Computed values

- WC-type TaC (space group P6̄m2): DFT (PBEsol) electronic density of states near the Fermi level (within about 0.4 eV) 0.743 states/eV per atom, highest Gamma-point phonon wavenumber of the calculated cell 529.9 cm-1
- Sr₂TiMoO₆ (space group I4/m), neutral O self-interstitial (Oᵢ), 30-atom supercell: DFT-LDA (remark: doubtful: the average over energy may be far from the value at the Fermi level itself, and can even change the other way) electronic density of states near the Fermi level (within about 0.4 eV) 0.273 states/eV per atom
- TiRu₂IrO₈ (space group P2/m): DFT (PBE) electronic density of states near the Fermi level (within about 0.4 eV) 0.595 states/eV per atom
- TaVMo8Ge3Si3 (space group C2): DFT (r2SCAN) electronic density of states near the Fermi level (within about 0.4 eV) 0.610 states/eV per atom, enthalpy of mixing ΔH_mix from the C2 end members V₂Mo₈Ge₃Si₃ and Ta₂Mo₈Ge₃Si₃ -4.260 meV atom⁻¹
- MoVS4 (space group P-6m2): vdW-DF2 electronic density of states near the Fermi level (within about 0.4 eV) 0.263 states/eV per atom, degree of spin polarisation around E_F -23.33 %, maximum atom-resolved spin moment 0.749 μB
- CdSn₅O₆ (space group Pmm2): rVV10 electronic density of states near the Fermi level (within about 0.4 eV) 0.124 states/eV per atom
- AlInCO (space group P3m1): DFT (PBEsol) electronic density of states near the Fermi level (within about 0.4 eV) 0.162 states/eV per atom
- NbMo₂CN₂ (space group P6̄m2), B-for-C substitution (BC), sublattice concentration 1/4: DFT (PBEsol) electronic density of states near the Fermi level (within about 0.4 eV) 0.209 states/eV per atom
- CuNi2O4 (space group Fd-3m), neutral Cu vacancy, 28-atom cell: revTPSS electronic density of states near the Fermi level (within about 0.4 eV) 0.418 states/eV per atom, degree of spin polarisation around E_F 71.91 %, total magnetic moment per cell 2.935 μB, maximum atom-resolved spin moment 0.426 μB
- Ti₃Pd₅ (space group P4/mmm): DFT (PBE) electronic density of states near the Fermi level (within about 0.4 eV) 0.805 states/eV per atom
- ordered W₀.₅Mo₀.₅GeSi (space group P4mm): LAK electronic density of states near the Fermi level (within about 0.4 eV) 0.122 states/eV per atom
- ordered Hf₀.₅Ti₀.₅SeTe (space group Pm), As-for-Te substitution (AsTe) (next to 1 Hf and 2 Ti), sublattice concentration 1/8: rev-vdW-DF2 electronic density of states near the Fermi level (within about 0.4 eV) 0.342 states/eV per atom
- ZrAs2 (space group Pnma): DFT-LDA electronic density of states near the Fermi level (within about 0.4 eV) 0.189 states/eV per atom
- beta-AgMgSb, neutral antisite Mg on the Ag sublattice (MgAg), 24-atom supercell: DFT (PBE) electronic density of states near the Fermi level (within about 0.4 eV) 0.283 states/eV per atom
- PtNi₃ (space group Cmmm): LDA (VWN) electronic density of states near the Fermi level (within about 0.4 eV) 1.556 states/eV per atom, degree of spin polarisation around E_F -49.93 %, maximum atom-resolved spin moment 0.765 μB
- antiperovskite MgCNi₃, Li-for-Mg substitution (LiMg), doped with 25% lithium: rVV10 (remark: doubtful) electronic density of states near the Fermi level (within about 0.4 eV) 0.666 states/eV per atom